First-principles data

compound	symmetry	case	method	remark	result
Ga3PAsSb	Cm	Bi substituting for Sb (site 2 of 2), 25% Bi	revTPSS	-	calculated HOMO-LUMO energy gap ΔE_HL 0.000 eV
Cd3ZnSe2Te2	Amm2	Bi substituting for Te, 1 in 8	HSE06	-	calculated HOMO-LUMO energy gap ΔE_HL 0.000 eV
InGa3Se3S	R3m	Cd substituting for Ga (next to 1 Ga and 3 S), 1 in 12	rVV10	-	calculated HOMO-LUMO energy gap ΔE_HL 0.000 eV
Mg3Ga2SnO8	Cm	Cu atom occupying a Mg lattice site (site 1 of 3), 1 in 6	PBEsol	-	calculated HOMO-LUMO energy gap ΔE_HL 0.170 eV
Mn2SCl2	C2/m	Cr atom occupying a Mn lattice site, 1 in 12	HSE06	-	calculated HOMO-LUMO energy gap ΔE_HL 2.778 eV; total spin moment per cell 1 μB; highest spin moment of any atom 4.547 μB
TlCdSbCl6	P312	neutral Cl vacancy, 27-atom cell	HSE06	-	calculated HOMO-LUMO energy gap ΔE_HL 1.899 eV; total spin moment per cell 1 μB; highest spin moment of any atom 0.581 μB
In4GaBAs6	P1	-	sX-LDA	-	calculated HOMO-LUMO energy gap ΔE_HL 0.037 eV
Sn7Ge7Si2	P3m1	-	r2SCAN+D3(BJ)-ATM	-	calculated HOMO-LUMO energy gap ΔE_HL 0.000 eV
monoclinic AlNbO4	-	Ir atom occupying a Nb lattice site, 16.7% Ir	PBEsol	-	calculated HOMO-LUMO energy gap ΔE_HL 0.472 eV
K2P3	Fmmm	neutral P monovacancy (4-fold site), 30-atom cell	PBEsol	-	calculated HOMO-LUMO energy gap ΔE_HL 0.058 eV
SrRuP2O8	C2/m	-	HSE06	-	calculated HOMO-LUMO energy gap ΔE_HL 1.989 eV; highest spin moment of any atom 1.293 μB
La5AlSe8	I-4	-	HSE06	-	calculated HOMO-LUMO energy gap ΔE_HL 1.072 eV
Cs6Fe2O5	Cm	Al atom occupying a Fe lattice site (site 1 of 2), 1 in 4	r2SCAN	-	calculated HOMO-LUMO energy gap ΔE_HL 0.786 eV
ZrSe3	P21/m	Ge substituting for Se (site 2 of 3), 1 in 24	HSE06	-	calculated HOMO-LUMO energy gap ΔE_HL 0.000 eV
Cd4Hg3S6Se	P1	P substituting for S (site 6 of 6), 1 in 12	PBEsol	-	calculated HOMO-LUMO energy gap ΔE_HL 0.000 eV
In2Al4N5As	P3m1	-	BEEF-vdW	-	calculated HOMO-LUMO energy gap ΔE_HL 0.000 eV
Sr2In4O7N	P1	close pair	HSE06	-	calculated HOMO-LUMO energy gap ΔE_HL 1.611 eV; total spin moment per cell 2 μB; highest spin moment of any atom 0.944 μB; E(pair) − E(isolated defects) -0.040 eV
ZrGe4SiN8	R3m	neutral N monovacancy (next to 3 Ge and 1 Si), 28-atom cell	DD-r2SCANH	-	calculated HOMO-LUMO energy gap ΔE_HL 0.000 eV; highest spin moment of any atom 0.136 μB
HfPtGe	Pnma	neutral Pt interstitial, 24-atom cell	vdW-DF3-opt1	-	calculated HOMO-LUMO energy gap ΔE_HL 0.000 eV
V2WMoTe8	P3m1	Nb atom occupying a Mo lattice site, 1 in 4	TM	doubtful: the moment doesn't fit the electron count, so bands are partly filled on this k-mesh	calculated HOMO-LUMO energy gap ΔE_HL 0.000 eV
TiS2	I41/amd	P substituting for S, 1 in 32	r2SCAN	-	calculated HOMO-LUMO energy gap ΔE_HL 0.000 eV
CaMoSiO5	C2/c	Bi atom occupying a Si lattice site, 1 in 4	r2SCAN+D3(BJ)-ATM	-	calculated HOMO-LUMO energy gap ΔE_HL 0.000 eV
VPO5	-	neutral vanadium monovacancy in a sheet, 28-atom cell	r2SCAN	-	calculated HOMO-LUMO energy gap ΔE_HL 0.591 eV
HgPF6Br	-	sheet	HSE06	-	calculated HOMO-LUMO energy gap ΔE_HL 3.717 eV